DFT results

formula & space group & theory & remark & result \\
\hline
Ba3RuN3 & P63/m & r²SCAN & - & Pugh ratio (K/G) 1.88; P-wave velocity V_P 3.82 km/s; shear-wave speed c_s 2.13 km/s; mean sound speed 2.37 km/s; Debye characteristic temperature 248 K; amorphous limit of the lattice thermal conductivity 0.55 W m-1 K-1 \\
BaAg2ZrS4 & I222 & r2SCAN+rVV10 & - & formation enthalpy -1.32 eV atom⁻¹ \\
MnVI4 & P2/m & r2SCAN+U+rVV10 & - & hole DOS effective mass 7.4 m0; valence-band effective DOS at 300 K 5e+20 cm^-3; ΔE to next VB (same spin) 0.00 eV \\
TiMoIr6 & P4/mmm & r²SCAN & metallic, and in good metals electrons carry most of the heat & Pugh ratio (K/G) 1.50; P-wave velocity V_P 5.87 km/s; shear-wave speed c_s 3.49 km/s; mean sound speed 3.87 km/s; Debye characteristic temperature 474 K; amorphous limit of the lattice thermal conductivity 1.2 W m-1 K-1 \\
Ca3AuZn2 & P4/mmm & r²SCAN & - & Re ε_r at 633 nm wavelength -6.3; imaginary part of the dielectric function at 633 nm 3.9 \\
PaFeSi2 & Pnma & r²SCAN & - & N(E_F) including spin-orbit coupling 0.69 per eV per atom \\
Y4MnS7 & Cm & r²SCAN & - & incompressibility 77 GPa \\
Sc6RhAu5 & Cmmm & r²SCAN & - & electron occupation of the 3d subshell per scandium atom 1.8; barycentre of the filled part of the Sc 3d band referenced to the Fermi energy -2.47 eV; electron occupation of the 4d subshell per rhodium atom 8.5; barycentre of the filled part of the Rh 4d band referenced to the Fermi energy -2.51 eV; electron occupation of the 5d subshell per gold atom 9.6; barycentre of the filled part of the Au 5d band referenced to the Fermi energy -5.28 eV \\
C9H7BrCuN3O2 & P-1 & r2SCAN+rVV10 & - & electron occupation of the 3d subshell per copper atom 9.8; centroid of the occupied Cu 3d PDOS (E_VBM = 0) -1.12 eV; electron occupation of the 2p subshell per carbon atom 2.5; centroid of the occupied C 2p PDOS (E_VBM = 0) -6.53 eV; electron occupation of the 2p subshell per oxygen atom 4.4; centroid of the occupied O 2p PDOS (E_VBM = 0) -5.70 eV \\
SrNi2Pt & R-3m & r²SCAN & - & nearest-neighbour Ni–Pt distance 2.45 Å; nearest-neighbour Sr–Ni distance 2.80 Å \\
Li2BaGeSe2S2 & C2 & r²SCAN & - & nearest-neighbour Ge–S distance 2.22 Å; nearest-neighbour Ge–Se distance 2.36 Å; nearest-neighbour Li–S distance 2.50 Å; nearest-neighbour Ba–S distance 3.23 Å \\
Ca3Ag2In & Cmmm & r²SCAN & - & shear modulus 20.5 GPa; tensile modulus 52.5 GPa; Poisson's ratio 0.28; theoretical density 4.78 g/cm3; K 39.9 GPa; Ranganathan–Ostoja-Starzewski anisotropy index 0.73 \\
Ba2AgGa & P4/mmm & r²SCAN & - & worst-axis ρ_0λ 24.1 ×10⁻¹⁶ Ω m² \\
Ta2FeAl3 & P63/mmc & r²SCAN & - & nearest-neighbour Fe–Al distance 2.49 Å; nearest-neighbour Ta–Al distance 2.92 Å \\
Mo2N & P63/mmc & r²SCAN & - & abs. cross section per particle volume (small sphere in water, 400–700 nm) 9.0 μm²/μm³; abs. cross section per particle volume (small sphere in water, 700–1350 nm) 4.8 μm²/μm³ \\
YAg2SnS4 & I-4m2 & r²SCAN & - & avg. Bader charge (Ag) 0.48 e; avg. Bader charge (Y) 2.06 e; avg. Bader charge (Sn) 1.30 e; avg. Bader charge (S) -1.08 e \\